Compound, Space group, Theory, Shear modulus G [GPa], Young's modulus [GPa], Poisson's ratio σ, Density [g/cm3], Hydrostatic bulk modulus [GPa], Universal anisotropy index (5G_V/GR + KV/KR − 6)
Sr2NiRuIn4, "Amm2, No. 38", r2SCAN, 27.9, 71.0, 0.27, 6.87, 48.4, 1.0
Mg2Co3MnS8, "R-3m, No. 166", r2SCAN, 33.9, 90.6, 0.34, 3.69, 93.3, 1.6
Y6As2P3Se, "C2/m, No. 12", r2SCAN, 61.5, 149, 0.21, 5.00, 87.2, 0.43
CaRh3Si2, Imma, r2SCAN, 88.8, 226, 0.27, 7.06, 164, 0.08
Bi2Cu2HfO4S2, "I4/mmm, No. 139", r2SCAN, 55.9, 146, 0.30, 8.89, 121, 0.69
ScGa(BO3)2, R-3, r2SCAN, 100, 257, 0.28, 4.16, 188, 0.66
YTa6C3S6, "C2/m, No. 12", r2SCAN, 73.9, 184, 0.25, 8.69, 120, 0.27
Ba3Ag2Zn4, "C2/m, No. 12", r2SCAN, 8.9, 24.6, 0.38, 5.71, 31.8, 0.29
Li2PtIn, "F-43m, No. 216", r2SCAN, 24.2, 66.0, 0.36, 8.49, 80.7, 4.4
Sc6AsN2S3, "C2/m, No. 12", r2SCAN, 83.6, 203, 0.21, 4.05, 117, 0.15
Rb2Co(H2P2O7)2·2H2O, P-1, r2SCAN+U, 12.6, 32.1, 0.28, 2.77, 22.6, 2.4
SrCoC, "P21/c, No. 14", r2SCAN, 43.9, 113, 0.29, 5.49, 78.9, 1.7